Computed values

Sb in Pm-3m (at 8 GPa) was studied in LDA (remark: doubtful), where its mean density of states in a window of roughly ±0.2 eV centred on EF equals 0.414 states/eV per atom.